ScTaInC [P63mc], +1.6% biaxial strain in the (0001) plane, other dimensions held; PET-OMAD-S (machine-learned potential); energy difference ΔE with respect to the unstrained lattice: 7.424 meV/atom; avg. in-plane stress (+ = tension): 4.421 GPa
In3GaPAs3 [Pm], +2.4% biaxial strain in the (100) plane, other dimensions held; PET-MAD-S 1.6+D3(BJ) (machine-learned potential); energy difference ΔE with respect to the unstrained lattice: 11.81 meV/atom; avg. in-plane stress (+ = tension): 2.916 GPa
Zn4ZrSb2As2 [P4/mmm], -1.5% biaxial strain in the (001) plane; DFT-PBEsol (remark: doubtful); energy difference ΔE with respect to the unstrained lattice: 4.188 meV/atom
HgGaSn2O6 [R3], +3% biaxial strain in the (0001) plane; CHGNet 0.3.0 (machine-learned potential); energy difference ΔE with respect to the unstrained lattice: 14.71 meV/atom; avg. in-plane stress (+ = tension): 6.117 GPa
ordered Sn0.5Ge0.5 [F222], -3.6% biaxial strain in the (100) plane; GFN1-xTB (tight binding); energy difference ΔE with respect to the unstrained lattice: 38.10 meV/atom; avg. in-plane stress (+ = tension): -9.048 GPa
ordered Mg0.5Zn0.5O [R-3m], +4.5% uniaxial strain along [0001]; MACE-MPA-0 (machine-learned potential); energy difference ΔE with respect to the unstrained lattice: 15.74 meV/atom; σ (uniaxial, tension positive): 11.33 GPa
Mo3P [I-42m], -0.75% uniaxial strain along [001]; r2SCAN+D3(BJ)-ATM (remark: doubtful: it includes the strain energy of another functional's geometry); energy difference ΔE with respect to the unstrained lattice: 1.189 meV/atom
Ge3Hf3N8 [P-6], -3% biaxial strain in the (0001) plane; PET-OMat-S+D3(BJ) (machine-learned potential); energy difference ΔE with respect to the unstrained lattice: 18.63 meV/atom; avg. in-plane stress (+ = tension): -6.437 GPa
CdI2-type MgBr2 [P-3m1], +1% biaxial strain in the (0001) plane; PBE+D3; energy difference ΔE with respect to the unstrained lattice: 1.236 meV/atom; avg. in-plane stress (+ = tension): 0.732 GPa
CdSnSbBi [Pmm2], -3% biaxial strain in the (100) plane; rev-vdW-DF2 (remark: doubtful); energy difference ΔE with respect to the unstrained lattice: 7.413 meV/atom
Ge9Sn2Si [Cm], +0.75% uniaxial strain along [001]; GFN1-xTB (tight binding); energy difference ΔE with respect to the unstrained lattice: 0.351 meV/atom; σ (uniaxial, tension positive): 0.616 GPa
C, free-standing 2D crystal, +1% uniaxial strain in its plane, at right angles to a shortest lattice vector; DFT-PBE; energy difference ΔE with respect to the unstrained lattice: 2.715 meV/atom; uniaxial membrane stress (negative in compression): 3.350 N/m
Ga3P2N [Cc], -1.6% uniaxial strain along [010]; SevenNet-l3i5 (machine-learned potential); energy difference ΔE with respect to the unstrained lattice: 1.492 meV/atom; σ (uniaxial, tension positive): -1.720 GPa
Bi2ScIn3Sb2Te12, free-standing 2D crystal, +3% biaxial strain in its plane; MACE-MPA-0 (machine-learned potential); energy difference ΔE with respect to the unstrained lattice: 10.44 meV/atom; mean normal membrane stress (tension positive): 1.494 N/m
Ga6N5P [P3m1], +3% biaxial strain in the (0001) plane; PET-MAD-S 1.6 (machine-learned potential); energy difference ΔE with respect to the unstrained lattice: 21.66 meV/atom; avg. in-plane stress (+ = tension): 8.712 GPa
Ba2SnTiO6 [P4/mmm], +0.5% uniaxial strain along [100]; DFT-PBE; energy difference ΔE with respect to the unstrained lattice: 0.221 meV/atom; σ (uniaxial, tension positive): 0.999 GPa
CeCu2SiGe [I4mm], -1.6% biaxial strain in the (100) plane; PET-OMat-S (machine-learned potential); energy difference ΔE with respect to the unstrained lattice: 5.888 meV/atom; avg. in-plane stress (+ = tension): -3.572 GPa
ordered AlP0.5As0.5 [R3m], +0.5% biaxial strain in the (0001) plane; r2SCAN+D3(BJ); energy difference ΔE with respect to the unstrained lattice: 0.613 meV/atom; avg. in-plane stress (+ = tension): 0.939 GPa
InS [I4/mcm], +0.75% uniaxial strain along [110]; DFT (r2SCAN); energy difference ΔE with respect to the unstrained lattice: 0.118 meV/atom; σ (uniaxial, tension positive): 0.232 GPa
Pb5STe4 [I4/mmm], +1% biaxial strain in the (001) plane; MACE-MPA-0 (machine-learned potential); energy difference ΔE with respect to the unstrained lattice: 2.012 meV/atom; avg. in-plane stress (+ = tension): 0.922 GPa
PtCoO2 delafossite, +1% uniaxial strain along [0001]; PET-OMat-S (machine-learned potential); energy difference ΔE with respect to the unstrained lattice: 1.685 meV/atom; σ (uniaxial, tension positive): 5.077 GPa
ordered PbSe0.875Te0.125 [C2/m], -2% biaxial strain in the (100) plane; DFT (r2SCAN); energy difference ΔE with respect to the unstrained lattice: 5.713 meV/atom; avg. in-plane stress (+ = tension): -1.517 GPa
KF [Fm-3m], +1% uniaxial strain along [111]; DFT-PBEsol; energy difference ΔE with respect to the unstrained lattice: 0.130 meV/atom; σ (uniaxial, tension positive): 0.363 GPa
In2CS [P3m1], -1% biaxial strain in the (0001) plane; MACE-MPA-0 (machine-learned potential); energy difference ΔE with respect to the unstrained lattice: 1.566 meV/atom; avg. in-plane stress (+ = tension): -1.227 GPa
zinc-blende CdTe [F-43m], +1.5% biaxial strain in the (001) plane; DFT (LDA); energy difference ΔE with respect to the unstrained lattice: 2.010 meV/atom; avg. in-plane stress (+ = tension): 0.632 GPa
TiNbAlC [P-3m1], -3% uniaxial strain along [0001]; PET-OMat-S (machine-learned potential); energy difference ΔE with respect to the unstrained lattice: 9.996 meV/atom; σ (uniaxial, tension positive): -7.200 GPa
ordered Nb0.8Ta0.2N [P-6m2], +2% uniaxial strain along [0001], other dimensions held; PET-OMAD-S (machine-learned potential); energy difference ΔE with respect to the unstrained lattice: 9.122 meV/atom; σ (uniaxial, tension positive): 13.31 GPa
GaN, -1.5% biaxial strain in the (0001) plane; Tersoff (force field); energy difference ΔE with respect to the unstrained lattice: 6.886 meV/atom; avg. in-plane stress (+ = tension): -6.575 GPa
PdAuSn2 [P-3m1], +1.5% uniaxial strain along [0001], other dimensions held; PET-OMat-S (machine-learned potential); energy difference ΔE with respect to the unstrained lattice: 1.832 meV/atom; σ (uniaxial, tension positive): 1.705 GPa
α-NiS [P63/mmc], +0.75% uniaxial strain along [1-100]; PET-OMat-S (machine-learned potential); energy difference ΔE with respect to the unstrained lattice: 0.134 meV/atom; σ (uniaxial, tension positive): 0.492 GPa
CaFCl [P63/mmc], -0.75% uniaxial strain along [1-100]; PET-OMAD-S (machine-learned potential); energy difference ΔE with respect to the unstrained lattice: 0.147 meV/atom; σ (uniaxial, tension positive): -0.410 GPa
TiSi2C3 [P3m1], -2.25% biaxial strain in the (0001) plane; DFT (LDA); energy difference ΔE with respect to the unstrained lattice: 17.13 meV/atom; avg. in-plane stress (+ = tension): -11.44 GPa